Simulation summary

Q: What does DFT-r2SCAN give for Zn4B6O12S (space group I-43m) (at 300 K)?
A: The 50% thermal conductivity accumulation frequency at 100 nm grain size is 99 cm-1 and the 90% thermal conductivity accumulation frequency at 100 nm grain size is 560 cm-1.

Q: What does DFT-r2SCAN give for the 193Ir nuclear gamma resonance (NGR) spectrum of VCoIr2 (space group P4/mmm)?
A: The iridium quadrupole splitting Δ is 1.83 mm/s, the main component Vzz of the EFG tensor at Ir is 11.8 ×10²¹ V/m² and the Ir-site field-gradient asymmetry parameter is 0.18.